GGA-PBEsol run on Mg2CoZn3 [R-3m], neutral Mg-on-Zn antisite, pure-element reservoirs, 24-atom supercell finished: defect formation enthalpy ΔHf = 0.7 eV
LDA run on In3As2Sb [P-3m1], neutral In-on-As antisite, pure-element reservoirs, 24-atom supercell finished: defect formation enthalpy ΔHf = 0.5 eV
HSE run on Ti3RhZn2 [P4mm], neutral C interstitial, 24-atom cell, from the pure elements (remark: doubtful: it includes the strain energy of another functional's geometry) finished: defect formation enthalpy ΔHf = -0.1 eV
GGA-PBEsol run on V3P [Pm-3n], neutral vacant P site, V-rich environment, 32 atoms per supercell finished: defect formation enthalpy ΔHf = 3.5 eV
r2SCAN+rVV10 run on Ta5W3 [P4/mmm], neutral W-on-Ta antisite (site 1 of 3), Ta-rich environment, 32 atoms per supercell finished: defect formation enthalpy ΔHf = 0.3 eV
SevenNet-0 (machine-learned potential) run on Ca2TiPt3Si4 [P-4m2], neutral Si self-interstitial, pure-element reservoirs, 30-atom supercell finished: defect formation enthalpy ΔHf = 0.8 eV
HSE run on SrMg4AgZn2 [R-3m], neutral Mg self-interstitial, pure-element reservoirs, 32-atom supercell (remark: doubtful: it includes the strain energy of another functional's geometry) finished: defect formation enthalpy ΔHf = 0.8 eV
r²SCAN run on Ga2SbBi [P-4m2], neutral Ga-on-Sb antisite, 32-atom cell, from the pure elements (remark: doubtful) finished: defect formation enthalpy ΔHf = 0.7 eV
GGA-PBEsol run on Ga2Al5P4As3 [R3m], neutral vacant Al site (site 1 of 5), pure-element reservoirs, 42-atom supercell (remark: doubtful: it relaxed to a cell whose proportions differ from the given one's by over 8%) finished: defect formation enthalpy ΔHf = 5.0 eV
GGA-PBEsol run on SnSTe [Imma], neutral vacant Te site, pure-element reservoirs, 36-atom supercell finished: defect formation enthalpy ΔHf = 0.7 eV
SevenNet-l3i5 (machine-learned potential) run on Pb8S3Se3Te2 [Pm], neutral F interstitial defect, pure-element reservoirs, 32-atom supercell finished: defect formation enthalpy ΔHf = -2.5 eV
r2SCAN+SOC run on orthorhombic barium metaplumbate, neutral Pb-on-Ba antisite, pure-element reservoirs, 30-atom supercell (remark: doubtful: it includes the strain energy of another functional's geometry) finished: defect formation enthalpy ΔHf = 4.7 eV
GGA-PBEsol run on SnTaNbO6 [Cm], neutral vacant O site (site 5 of 6), pure-element reservoirs, 27-atom supercell finished: defect formation enthalpy ΔHf = 5.6 eV
MACE-MPA-0 (machine-learned potential) run on Fe5Pt6Ni [Cmmm], neutral Fe-on-Pt antisite (next to 6 Fe, 2 Ni and 4 Pt), pure-element reservoirs, 36-atom supercell finished: defect formation enthalpy ΔHf = 0.5 eV
SevenNet-l3i5 (machine-learned potential) run on Cs2KCdF6 [C2/m], neutral O interstitial defect, pure-element reservoirs, 30-atom supercell finished: defect formation enthalpy ΔHf = 1.4 eV
rev-vdW-DF2 run on HfRh6Ge3P [P-6m2], neutral H interstitial defect, pure-element reservoirs, 33-atom supercell (remark: doubtful: it includes the strain energy of another functional's geometry) finished: defect formation enthalpy ΔHf = 0.6 eV
r²SCAN run on Ca2AgZn5 [P2_1/m], neutral Ag self-interstitial, pure-element reservoirs, 32-atom supercell finished: defect formation enthalpy ΔHf = 0.4 eV
OFR2 run on YScPd [P31m], neutral Sc-on-Y antisite, pure-element reservoirs, 27-atom supercell (remark: doubtful: it includes the strain energy of another functional's geometry) finished: defect formation enthalpy ΔHf = 0.2 eV
rev-vdW-DF2 run on Sr3SSe2 [P-3m1], neutral vacant S site, pure-element reservoirs, 24-atom supercell (remark: doubtful: it includes the strain energy of another functional's geometry) finished: defect formation enthalpy ΔHf = 5.2 eV
SevenNet-0 (machine-learned potential) run on InGa5P6 [Pmm2], neutral P-on-Ga antisite (site 3 of 3), pure-element reservoirs, 24-atom supercell finished: defect formation enthalpy ΔHf = 1.3 eV
LAK run on LaBSiO5 [P31], neutral O vacancy (site 3 of 5), 24-atom cell, from the pure elements (remark: doubtful: it includes the strain energy of another functional's geometry) finished: defect formation enthalpy ΔHf = 6.2 eV
HSE run on KHBrI [Pm], neutral K self-interstitial, pure-element reservoirs, 48-atom supercell (remark: doubtful: it includes the strain energy of another functional's geometry) finished: defect formation enthalpy ΔHf = 0.9 eV
r²SCAN run on InGa6P4As3 [Cm], neutral vacant P site (site 2 of 4), pure-element reservoirs, 42-atom supercell finished: defect formation enthalpy ΔHf = 3.8 eV
HSE run on Sr2LaTaO6 [P2_1/c], neutral vacant O site (site 1 of 3), pure-element reservoirs, 40-atom supercell (remark: doubtful: it includes the strain energy of another functional's geometry) finished: defect formation enthalpy ΔHf = 6.6 eV